* cobalt monoboride (CoB) [P6_3/mmc]: r2SCAN density 7.24 g/cm³, energy above competing phases 115 meV/atom, cohesive energy 5.63 eV/atom, states at Fermi level 0.19 per eV per atom [expt.: CoB (Pnma): density = 7.25 g/cm³ (single crystal, 291 K, specific gravity)]
* Nd2CuAgPb2 [P3m1]: PBEsol volume 24.3 Å³ per atom
* NiAlSi (111) [F-43m]: PET-MAD transition-state energy for splitting H2 by a learned potential, which relaxed the structures 0.50 eV, energy of H2's fragments side by side by a learned potential, which relaxed the structures -0.45 eV
* cesium metatantalate (CsTaO3) [Pbcm]: r2SCAN density 5.75 g/cm³, energy above competing phases 165 meV/atom, cohesive energy 6.12 eV/atom
* TlBi(AsO4)2 [I-4m2]: r²SCAN+rVV10 energy of formation -1.30 eV per atom
* titanium trisulphide (TiS3) [P2_1/m]: vdW-DF-cx energy of formation -1.10 eV per atom
* KAcTe2 (111) [Fm-3m], alternative termination: r²SCAN+rVV10 (remark: may be polar) surface energy 0.58 J/m²
* CsRh2Sb2 (001) [I4/mmm]: RPBE adsorption energy of O by RPBE 0.65 eV
* HfO2: the (−111) surface of monoclinic HfO2 with 1 O and 4 H added, structure 08e428: PBEsol energy from the start -2.57 eV
* Nb3NiSi3 [Immm]: r2SCAN calculated band gap 0.00 eV
* AlSi38BC38N2 [Pm]: r2SCAN volume 10.2 Å³ per atom
* orthorhombic potassium cadmium trifluoride [Pnma]: r²SCAN+rVV10 net moment 0.00 μB per atom